GaB4P5 (#160), H_{i} (q = 0), 30 atoms per supercell by r2SCAN-L => DOS near EF (about ±0.4 eV) 0.086 states/eV per atom